Calculated properties

Compound, Symmetry, Case, Theory, Remark, Result
"hydroxylated (001) surface of anatase TiO2, bearing 4.7 terminal OH groups per square nanometre", -, "reaction O-H* + TiCp2Cl2 → O-Ti(C5H5)2Cl* + HCl (first ligand exchange), 1.28 nm² slab cell", r²SCAN+rVV10, not checked against measurements, "pre-reaction adsorption energy, negative when bound -0.93 eV; reaction energy from separated reactants to separated products -0.36 eV; E_rxn with the gaseous product still adsorbed, relative to the separated reactants -0.67 eV; energy required to desorb the gaseous product 0.32 eV"
Ru, Fm-3m, under [211] uniaxial tensile stress, r²SCAN, -, length of the most stretched Ru–Ru bond at 0% tensile strain 2.676 Å; length of the most stretched Ru–Ru bond at 1% tensile strain 2.694 Å; length of the most stretched Ru–Ru bond at 2.5% tensile strain 2.722 Å; length of the most stretched Ru–Ru bond at 5% tensile strain 2.768 Å
metathesis reaction SiH2ClCH3 + SiH4 → SiH3Cl + SiH3CH3 in the gas phase, -, -, transition-state theory with Eckart tunneling on CCSD(T)//ωB97X-D3(BJ), not checked against measurements, log10 of the high-pressure-limit rate constant (cm³ molecule⁻¹ s⁻¹) at 100 °C -53.5; log10 of the high-pressure-limit rate constant (cm³ molecule⁻¹ s⁻¹) at 200 °C -45.1; log10 of the high-pressure-limit rate constant (cm³ molecule⁻¹ s⁻¹) at 300 °C -39.6; log10 of the high-pressure-limit rate constant (cm³ molecule⁻¹ s⁻¹) at 400 °C -35.7
"aqueous conversion of [Ce(C6H15NO3)(H2O)5]³⁺ (capped square antiprismatic, doublet, ligand bound by 3 alcohol OH and 1 amine N, protonated at coordinated alcohol O ×3) to [Ce(C6H15NO3)(H2O)4]³⁺ (dodecahedral, doublet, ligand bound by 3 alcohol OH and 1 amine N, protonated at coordinated alcohol O ×3)", -, "balanced by liquid water; ligand, in any protonation state: triethanolamine", r²SCAN-D4/SMD//B3LYP-D4 with no outer waters, "not checked against measurements; Ce's f orbital was held fixed, which can move it by several kJ/mol", standard Gibbs energy difference (products − reactants) at 25 °C 1.7 kJ mol⁻¹
Ti(CH3)2 on Si/Ti-terminated Ti5Si3(0001), -, -, r²SCAN+rVV10//rev-vdW-DF2, "the same calculation in rev-vdW-DF2 missed its lab check; run without spin, with rev-vdW-DF2's change with spin added; the program warned about an electronic state", formation energy E_f with respect to solid titanium and gaseous CH4 and H2 -0.47 eV
rutile GeO2 (P42/mnm) with W at 2.08% of the Ge positions and a dopant density of 7.5 × 10²⁰ /cm³, -, "neutral dopant superlattice, lattice fixed at the undoped r2SCAN value, D2h site, without SOC", r²SCAN, "not checked against measurements; another form is close in energy, and other methods may prefer it; dopant states pin the Fermi level, so the carrier count is an estimate", "mean energy of the second-lowest majority-spin W d level in the conduction band relative to the VBM 3.61 eV; second-lowest majority-spin W d conduction-band level bottom above the VBM 3.60 eV; top of the next-to-lowest majority-spin-channel W d band inside the conduction band, referenced to the VBM 3.61 eV; occupation of the second-lowest majority-spin W d level in the CB 0.0 %; W weight of the second-lowest majority-spin W d level in the CB 76 %"
clean (111) surface of copper, -, "surface Cu atom (bonded to 9 Cu, and to Al of the adsorbate; 0.1 Å above the adsorbate-free surface's top heavy atom) beside the adsorbed product of the step AlMe2(OiPr) → AlMe(OiPr)* + Me*, θ = 1.14 nm⁻²", RPBE ΔSCF on r²SCAN+rVV10 geometries, "its lab check passed, but had no case like this; the product may have lower forms", "Cu 2p3/2 binding energy (referenced to the Fermi level, calibrated to one measured line) 932.58 eV; ΔBE(Cu 2p3/2) vs. the substrate peak -0.23 eV"
(0001) face of beta-Si3N4 with surface densities of 6.0 nm⁻² F and 6.0 nm⁻² NH, -, "surface F atom (bonded to Si, and to Hf of the adsorbate; level with the adsorbate-free surface's top heavy atom) beside intact adsorbed Hf(OMe)4, θ = 0.67 nm⁻²", PBEsol ΔSCF on r²SCAN+rVV10 geometries, "its lab check passed, but had no case like this; at best metastable, as a reacted form is lower", BE(F 1s) relative to E_vac of the surface prior to adsorption (single-line experimental calibration) 692.21 eV
surface reaction MoOF4_ads → MoOF3_ads + F_ads on single-crystal Mo(321), -, -, RPBE//rev-vdW-DF2, this method puts whole depositions too far uphill, "energy change of the surface reaction, each species adsorbed on its own -1.45 eV"
"fluorinated monoclinic HfO2(-111), with 18.3 F per nm²", -, "reaction Hf* + 4 F* + 3 HCl(g) → Hf vacancy + HfFCl3(g) + 3 HF(g) at a top Hf atom (originally bonded to 6 F; already out on the surface, 6.3 Å from its lattice site), in a rebuilt form of the surface, 1.31 nm² cell", ωB97M-V//r²SCAN+rVV10, "r2SCAN+rVV10 missed its lab check on which materials etch; the surface has many rebuilt forms, and lower ones may exist; the surface is metastable, as it has a lower form", overall reaction energy per atom removed 3.15 eV
wurtzite AlN, P63mc, "Ca on Al's site, charge 0, spin 1/2, about Cs symmetry, nucleus: Al with 4 N at 1.86 to 1.94 Å, 1.94 Å from the atom with the most spin", PBEsol on HSE06 geometries, -, ²⁷Al CQ 7.67 MHz; spin-up minus spin-down electron count in the atom's Voronoi cell 0.002 electrons
amorphous In-Ga-Zn-O (In:Ga:Zn = 1:3:2), -, "O atom (bonded to 2 Ga and 1 Zn; 3.90 Å from the defect) at an O vacancy holding two H (charge 0; as two H on metals; the missing O was bonded to 2 Ga and 2 Zn; nearest metals Zn at 1.9 Å, Ga at 2.0 Å, Ga at 2.1 Å, Zn at 2.4 Å and Zn at 3.4 Å)", LAK on r²SCAN geometries, such values missed their lab check; a learned potential made the glass, ¹⁷O quadrupolar coupling constant C_Q 5.00 MHz
metathesis reaction ZrHCl3 + BH3 → ZrH2Cl2 + BH2Cl in the gas phase, -, -, collision-limit rate theory on PW6B95-D3(BJ)//ωB97X-D3(BJ), "not checked against measurements; no saddle was found, and the real rate may be far lower; the pair may be trapped as a complex", log10 of an upper limit on the rate constant (cm³ molecule⁻¹ s⁻¹) at 100 °C in the high-pressure limit -24.1; log10 of an upper limit on the rate constant (cm³ molecule⁻¹ s⁻¹) at 200 °C in the high-pressure limit -20.7; log10 of an upper limit on the rate constant (cm³ molecule⁻¹ s⁻¹) at 300 °C in the high-pressure limit -18.5; log10 of an upper limit on the rate constant (cm³ molecule⁻¹ s⁻¹) at 400 °C in the high-pressure limit -16.9
"Mg-substituted AlP (F-43m, 1.56% Mg occupancy on the Al site, 3.8×10²⁰ cm⁻³)", -, "periodic charge-neutral doping, pristine r2SCAN lattice constants, SOC not included", LAK on r²SCAN geometries, the same calculation in HSE06 missed its lab check, conductivity effective mass of the undoped host with the same number of holes in the rigid-band model 0.660 mₑ; bare plasma energy for the same number of holes in the rigid bands of the undoped host 0.891 eV
amorphous indium-gallium oxide (1:2 In:Ga), -, "O atom (bonded to 1 In and 2 Ga; 3.55 Å from the defect) at interstitial H (charge +1; as a hydroxyl; nearest metals Ga at 2.4 Å, In at 2.8 Å, Ga at 2.8 Å, In at 3.0 Å and Ga at 3.1 Å)", r²SCAN, "not checked against measurements; a learned potential made the glass; without the cell's charged background, about 0.2 eV higher per unit of positive charge; with the core hole its sign may differ", "O 1s binding energy shift in the initial-state approximation, relative to the O mean in the pristine film -0.06 eV; initial-state ΔBE(O 1s) vs. the same atom without the defect 0.00 eV"
2H-MoTe2 (P63/mmc) with Br on 6.25% of the Te sites (1.6×10²¹ cm⁻³), -, "bulk layered crystal, periodic array of neutral dopants, at the undoped r2SCAN+rVV10 lattice, site symmetry m, no spin-orbit coupling", LAK on r²SCAN+rVV10 geometries, "not checked against measurements; another form is close in energy, and other methods may prefer it; the conduction band edge is ill-defined", "energy shift of the lowest minority-spin split CBM level relative to the undoped host -0.028 eV; minority-spin spectral weight of the lowest CBM sublevel 31 %; ΔE on doping, 2nd-lowest split CBM level (minority spin) 0.099 eV; share of the conduction-band-edge spectral weight in its second-lowest split component (minority spin) 50 %"